DFT results

PtCo2Si2 in P4/mbm by r2SCAN meta-GGA → ρ 10.54 g/cm³, average nearest-neighbor distance 2.376 Å, lattice parameter a 6.612 Å, lattice parameter c 2.660 Å, average Co-site bond length (13 nearest neighbors) 2.581 Å
Te2V3 in I4/mmm by r²SCAN+rVV10 → ρ 7.051 g/cm³, average nearest-neighbor distance 2.666 Å, lattice parameter a 3.281 Å, lattice parameter c 17.85 Å, average Te-site bond length (5 nearest neighbors) 2.770 Å
B1 cadmium sulfide, +3% [001] uniaxial strain by HSE06 hybrid DFT → ρ 5.838 g/cm³, average nearest-neighbor distance 2.705 Å, min. S–1NN distance 2.705 Å, maximum first-shell S–neighbour separation r_max 2.808 Å, mean transverse strain ε_trans -0.798 % [expt.: unstrained CdS (phase not stated): density 4.82 g/cm³ (single crystal, hexagonal, class 6mm)]
Cu2Ni2Sn in I4mm by r2SCAN meta-GGA → ρ 9.327 g/cm³, average nearest-neighbor distance 2.503 Å, lattice parameter a 3.089 Å, lattice parameter c 13.55 Å, mean distance between the Ni site and its first-shell neighbors 2.663 Å
Cu2P2PbSr in P-3m1 by r2SCAN meta-GGA → ρ 6.596 g/cm³, average nearest-neighbor distance 2.595 Å, lattice parameter a 4.028 Å, lattice parameter c 8.668 Å, average P-site bond length (3 nearest neighbors) 2.333 Å
Ba3OSi in Imma by DFT (PBEsol) → ρ 5.132 g/cm³, average nearest-neighbor distance 2.793 Å, lattice parameter a 7.456 Å, cell parameter along the b axis 10.61 Å, lattice parameter c 7.463 Å, average Ba-site bond length (2 nearest neighbors) 2.689 Å
AuClO2Sr2 in R-3m by r2SCAN meta-GGA → ρ 5.489 g/cm³, average nearest-neighbor distance 2.330 Å, lattice parameter a 4.043 Å, lattice parameter c 28.19 Å, average Cl-site bond length (18 nearest neighbors) 3.586 Å
Au3S4Ta in P-43m by r2SCAN meta-GGA → ρ 7.159 g/cm³, average nearest-neighbor distance 2.411 Å, lattice parameter a 5.932 Å, average S-site bond length (4 nearest neighbors) 2.468 Å
AlGa3Rh4Y2 in Amm2 by r2SCAN meta-GGA → ρ 7.763 g/cm³, average nearest-neighbor distance 2.575 Å, lattice parameter a 5.968 Å, cell parameter along the b axis 5.974 Å, lattice parameter c 9.906 Å, mean separation ⟨d⟩ between gallium and its 5 closest neighbors 2.461 Å
CuLaP in I41md by r2SCAN meta-GGA → ρ 6.447 g/cm³, average nearest-neighbor distance 2.603 Å, lattice parameter a 4.140 Å, lattice parameter c 14.03 Å, average Cu-site bond length (3 nearest neighbors) 2.364 Å
Pb3SSeTe in C2/m by HSE06 hybrid DFT → ρ 7.918 g/cm³, average nearest-neighbor distance 3.064 Å, lattice parameter a 22.82 Å, cell parameter along the b axis 4.398 Å, lattice parameter c 7.625 Å, conventional unit cell angle β 109.5 degrees
Ag2As4Ba3Cd2 in P-3m1 by DFT (PBEsol) → ρ 6.516 g/cm³, average nearest-neighbor distance 2.858 Å, lattice parameter a 4.540 Å, lattice parameter c 16.45 Å, average Ag-site bond length (3 nearest neighbors) 2.621 Å
Ag2V in Cmcm by DFT (PBEsol) (remark: not the ground state) → ρ 9.386 g/cm³, average nearest-neighbor distance 2.729 Å, lattice parameter a 8.405 Å, cell parameter along the b axis 4.909 Å, lattice parameter c 4.574 Å, average Ag-site bond length (12 nearest neighbors) 2.818 Å
Cd4SSe2Te in R3m by r2SCAN meta-GGA → ρ 6.772 g/cm³, average nearest-neighbor distance 2.835 Å, lattice parameter a 4.039 Å, lattice parameter c 39.95 Å, average Cd-site bond length (6 nearest neighbors) 2.867 Å
BeCdS4Zn2 in Cm by r2SCAN meta-GGA → ρ 4.046 g/cm³, average nearest-neighbor distance 2.248 Å, lattice parameter a 12.67 Å, cell parameter along the b axis 3.784 Å, lattice parameter c 6.604 Å, conventional unit cell angle β 99.55 degrees
Cd2Mg3Sr in P6/mmm by r2SCAN meta-GGA → ρ 4.084 g/cm³, average nearest-neighbor distance 3.085 Å, lattice parameter a 6.112 Å, lattice parameter c 4.843 Å, average Cd-site bond length (6 nearest neighbors) 2.996 Å
Ca2PtZn in Amm2 by r2SCAN meta-GGA → ρ 5.803 g/cm³, average nearest-neighbor distance 2.784 Å, lattice parameter a 4.325 Å, cell parameter along the b axis 4.210 Å, lattice parameter c 10.71 Å, average Ca-site bond length (7 nearest neighbors) 3.114 Å
SnTiW2 in Ama2 by r2SCAN meta-GGA → ρ 13.22 g/cm³, average nearest-neighbor distance 2.616 Å, lattice parameter a 5.162 Å, cell parameter along the b axis 7.201 Å, lattice parameter c 7.218 Å, average W-site bond length (14 nearest neighbors) 2.974 Å
GeSe2 in C2221 by r2SCAN meta-GGA → ρ 4.142 g/cm³, average nearest-neighbor distance 2.370 Å, lattice parameter a 5.786 Å, cell parameter along the b axis 11.64 Å, lattice parameter c 10.98 Å, average Ge-site bond length (4 nearest neighbors) 2.380 Å [expt.: GeSe2 (layered, α-GeS2 type, P21/c): density 4.39 g/cm³]
RhW in Pmma by r2SCAN meta-GGA → ρ 16.29 g/cm³, average nearest-neighbor distance 2.706 Å, lattice parameter a 4.423 Å, cell parameter along the b axis 2.743 Å, lattice parameter c 4.820 Å, average Rh-site bond length (12 nearest neighbors) 2.746 Å
MgZn5 in R32 by DFT (PBEsol) → ρ 6.475 g/cm³, average nearest-neighbor distance 2.697 Å, lattice parameter a 4.681 Å, lattice parameter c 14.24 Å, average Zn-site bond length (12 nearest neighbors) 2.772 Å
InS (indium monosulfide) in R3m by r²SCAN+D3(BJ) → ρ 4.620 g/cm³, average nearest-neighbor distance 2.521 Å, lattice parameter a 3.872 Å, lattice parameter c 24.40 Å, average S-site bond length (3 nearest neighbors) 2.521 Å [expt.: InS (Pnnm): density 5.18 g/cm³]
Rb2InBi in Cmcm by r2SCAN meta-GGA → ρ 4.896 g/cm³, average nearest-neighbor distance 3.469 Å, lattice parameter a 11.36 Å, cell parameter along the b axis 9.388 Å, lattice parameter c 6.292 Å, average In-site bond length (2 nearest neighbors) 3.146 Å
Hf2N2Se in P-3m1 by r2SCAN meta-GGA → ρ 10.29 g/cm³, average nearest-neighbor distance 2.283 Å, lattice parameter a 3.611 Å, lattice parameter c 6.631 Å, average Hf-site bond length (4 nearest neighbors) 2.136 Å